Simulation summary

| crystal | system | theory | remark | thermochemical threshold energy at 0 K [eV] |
|---|---|---|---|---|
| gas-phase dissociative electron attachment e⁻ + Te(NHMe)2 → Te(NHMe)⁻ + NHMe | - | B2GP-PLYP-D3(BJ)//ωB97X-D3(BJ) | not checked against measurements | 0.50 |
| gas-phase dissociative ionization e⁻ + AuMe(CO) → AuMe⁺ + CO + 2 e⁻ | - | B2GP-PLYP-D3(BJ)//ωB97X-D3(BJ) | not checked against measurements | 10.96 |
| gas-phase dissociative electron attachment e⁻ + nPrOH → CH3CH2CH2O + H⁻ | parent molecule: 1-propanol | r2SCAN-D4//ωB97X-D3(BJ) | not checked against measurements | 3.45 |
| the gas-phase dissociative ionization e⁻ + Mo(NtBu)(OH)2 → Mo(OH)2⁺ + NtBu + 2 e⁻ | - | ωB97M-V//ωB97X-D3(BJ) | not checked against measurements; a ground state's spin is unsure | 11.80 |
| reaction Si2Br6(g) + e⁻ → SiBr3⁺(g) + SiBr3⁻(g) + e⁻ | parent molecule: hexabromodisilane | ωB97M-V//ωB97X-D3(BJ) | not checked against measurements | 7.51 |
| electron-attachment-induced C2H4 loss from gas-phase GaF3(C2H4) giving GaF3⁻ | - | CCSD(T)//ωB97X-D3(BJ) | not checked against measurements | -1.09 |
| gas-phase dissociative electron attachment e⁻ + ZrH(NHMe)3 → Zr(NHMe)3 + H⁻ | - | B2GP-PLYP-D3(BJ)//ωB97X-D3(BJ) | not checked against measurements | 2.62 |
| gas-phase dissociative electron attachment e⁻ + Zn(SiMe3)2 → Zn(SiMe3) + SiMe3⁻ | - | r2SCAN-D4//ωB97X-D3(BJ) | not checked against measurements | 1.83 |
| the gas-phase dissociative ionization e⁻ + CrMe2 → CrMe⁺ + CH3 + 2 e⁻ | - | PBE0-D3(BJ)//ωB97X-D3(BJ) | not checked against measurements | 9.30 |
| gas-phase dissociative electron attachment e⁻ + Hf(EtCp)(NMe2)2 → Hf(NMe2)2 + EtCp⁻ | - | PBE0-D3(BJ)//ωB97X-D3(BJ) | not checked against measurements | 2.62 |
| gas-phase dissociative electron attachment e⁻ + NMe3 → CH2NMe2 + H⁻ | parent molecule: trimethylamine | PBE0-D3(BJ)//ωB97X-D3(BJ) | not checked against measurements | 3.14 |
| the gas-phase dissociative ionization e⁻ + W(CO)(NO) → W(NO)⁺ + CO + 2 e⁻ | - | CCSD(T)//ωB97X-D3(BJ) | not checked against measurements; some of this molecule's thresholds have a large triples correction; spin-contaminated; a ground state's spin is unsure | 9.70 |
| the gas-phase dissociative electron attachment e⁻ + Se(NEtMe)(OH) → Se(NEtMe) + OH⁻ | - | PBE0-D3(BJ)//ωB97X-D3(BJ) | not checked against measurements | 0.91 |
| dissociative attachment process e + GeO(OH)2 → O⁻ + Ge(OH)2 in the gas phase | - | r2SCAN-D4//ωB97X-D3(BJ) | not checked against measurements | 2.11 |
| gas-phase ion-pair formation e⁻ + MgH(NMe2) → Mg(NMe2)⁺ + H⁻ + e⁻ | - | B2GP-PLYP-D3(BJ)//ωB97X-D3(BJ) | not checked against measurements; a ground state's spin is unsure | 9.21 |
| gas-phase ion-pair formation e⁻ + InBr3(NCMe) → InBr2(NCMe)⁺ + Br⁻ + e⁻ | NCMe: acetonitrile | ωB97M-V//ωB97X-D3(BJ) | not checked against measurements | 6.63 |